DFT results

Task: estimate the r2SCAN result for PdAu2O4 [P4/ncc] (at 600 K) (remark: metallic, and in good metals electrons carry most of the heat; the lattice part leaves out scattering by electrons, so may be too high).
Answer: lattice thermal conductivity 7.4 W/(m K), isotopically pure lattice thermal conductivity 7.4 W/(m K), lattice thermal conductivity in 100 nm grains 5.6 W/(m K), lattice thermal diffusivity 2.5 mm²/s, isochoric heat capacity 2.99 MJ/(m³ K) and heat capacity weighted anharmonic linewidth percent of frequency 1.5

Task: estimate the r2SCAN result for orthorhombic BW (T = 600 K) (remark: metallic, and in good metals electrons carry most of the heat; by r2SCAN, their part is 56 W/(m K) at 300 K; the lattice part leaves out scattering by electrons, so may be too high).
Answer: lattice thermal conductivity 13 W/(m K), isotopically pure lattice thermal conductivity 14 W/(m K), lattice thermal conductivity in 100 nm grains 9.5 W/(m K), lattice thermal diffusivity 3.6 mm²/s, isochoric heat capacity 3.68 MJ/(m³ K) and heat capacity weighted anharmonic linewidth percent of frequency 2.5

Task: estimate the r2SCAN result for Sr5Si2N6 [C2/c] (at 300 K).
Answer: lattice thermal conductivity (a) 1.9 W/(m K), lattice thermal conductivity (b) 1.5 W/(m K) and lattice thermal conductivity (c) 1.5 W/(m K)

Q: What does r2SCAN give for Ca6GaN5 [P63/mcm] (at 300 K)?
A: The lattice thermal conductivity is 3.6 W/(m K), the isotopically pure lattice thermal conductivity is 3.7 W/(m K), the lattice thermal conductivity in 100 nm grains is 3.1 W/(m K), the lattice thermal diffusivity is 1.8 mm²/s, the isochoric heat capacity is 2.00 MJ/(m³ K) and the heat capacity weighted anharmonic linewidth percent of frequency is 3.2.

Task: estimate the r²SCAN+rVV10 result for Ca3Cu2Mg2Sb4 [P-3m1] (T = 300 K).
Answer: lattice thermal conductivity (a) 3.8 W/(m K), lattice thermal conductivity (b) 3.8 W/(m K) and lattice thermal conductivity (c) 1.6 W/(m K)

Task: estimate the r2SCAN result for sulvanite-type Cu3Se4V (T = 600 K).
Answer: lattice thermal conductivity 3.1 W/(m K), isotopically pure lattice thermal conductivity 3.2 W/(m K), lattice thermal conductivity in 100 nm grains 2.0 W/(m K), lattice thermal diffusivity 1.7 mm²/s, isochoric heat capacity 1.87 MJ/(m³ K) and heat capacity weighted anharmonic linewidth percent of frequency 3.7

Task: estimate the r²SCAN+rVV10 result for ordered MoSe0.5S1.5 [P-6m2] (T = 300 K).
Answer: lattice thermal conductivity (a) 83 W/(m K), lattice thermal conductivity (b) 83 W/(m K) and lattice thermal conductivity (c) 1.4 W/(m K)

Q: What does r2SCAN give for cubic antiperovskite Mg3NSb (T = 300 K)?
A: The lattice thermal conductivity is 8.7 W/(m K), the isotopically pure lattice thermal conductivity is 9.0 W/(m K), the lattice thermal conductivity in 100 nm grains is 6.2 W/(m K), the lattice thermal diffusivity is 4.0 mm²/s, the isochoric heat capacity is 2.19 MJ/(m³ K) and the heat capacity weighted anharmonic linewidth percent of frequency is 1.4.

Task: estimate the r²SCAN+rVV10 result for BaCa2Te3 [P-3m1] (T = 600 K).
Answer: lattice thermal conductivity (a) 2.0 W/(m K), lattice thermal conductivity (b) 2.0 W/(m K) and lattice thermal conductivity (c) 2.2 W/(m K)

Q: What does r²SCAN+rVV10 give for As4Ca3P2Sr3 [P-62m] (T = 300 K)?
A: The lattice thermal conductivity is 3.5 W/(m K), the isotopically pure lattice thermal conductivity is 3.5 W/(m K), the lattice thermal conductivity in 100 nm grains is 2.2 W/(m K), the lattice thermal diffusivity is 2.4 mm²/s, the isochoric heat capacity is 1.43 MJ/(m³ K) and the heat capacity weighted anharmonic linewidth percent of frequency is 1.8.

Task: estimate the r²SCAN+U result for FeInF6 [P-31c] (at 300 K).
Answer: lattice thermal conductivity 4.7 W/(m K), isotopically pure lattice thermal conductivity 4.7 W/(m K), lattice thermal conductivity in 100 nm grains 3.5 W/(m K), lattice thermal diffusivity 1.8 mm²/s, isochoric heat capacity 2.65 MJ/(m³ K) and heat capacity weighted anharmonic linewidth percent of frequency 3.2

Q: What does r²SCAN+rVV10 give for La3S6Y [R-3] (T = 600 K)?
A: The lattice thermal conductivity is 1.9 W/(m K), the isotopically pure lattice thermal conductivity is 1.9 W/(m K), the lattice thermal conductivity in 100 nm grains is 1.4 W/(m K), the lattice thermal diffusivity is 1.3 mm²/s, the isochoric heat capacity is 1.41 MJ/(m³ K) and the heat capacity weighted anharmonic linewidth percent of frequency is 3.2.

Q: What does r2SCAN give for Ba3KNbO6 [R-3c] (T = 300 K)?
A: The lattice thermal conductivity (a) is 2.7 W/(m K), the lattice thermal conductivity (b) is 2.7 W/(m K) and the lattice thermal conductivity (c) is 2.9 W/(m K).

Q: What does r2SCAN give for CoIn3 [P4_2/mnm] (T = 600 K) (remark: metallic, and in good metals electrons carry most of the heat; by r2SCAN, their part is 17 W/(m K) at 300 K; the lattice part leaves out scattering by electrons, so may be too high)?
A: The lattice thermal conductivity (a) is 0.98 W/(m K), the lattice thermal conductivity (b) is 0.98 W/(m K) and the lattice thermal conductivity (c) is 0.85 W/(m K).

Q: What does r²SCAN+rVV10 give for Cs2Gd6N2Te7 [C2/m] (T = 300 K)?
A: The lattice thermal conductivity is 1.0 W/(m K), the isotopically pure lattice thermal conductivity is 1.0 W/(m K), the lattice thermal conductivity in 100 nm grains is 0.83 W/(m K), the lattice thermal diffusivity is 0.87 mm²/s, the isochoric heat capacity is 1.18 MJ/(m³ K) and the heat capacity weighted anharmonic linewidth percent of frequency is 2.1.

Q: What does r²SCAN+rVV10 give for NdRbTe2 [R-3m] (T = 300 K)?
A: The lattice thermal conductivity is 2.6 W/(m K), the isotopically pure lattice thermal conductivity is 2.6 W/(m K), the lattice thermal conductivity in 100 nm grains is 2.1 W/(m K), the lattice thermal diffusivity is 2.5 mm²/s, the isochoric heat capacity is 1.05 MJ/(m³ K) and the heat capacity weighted anharmonic linewidth percent of frequency is 1.5.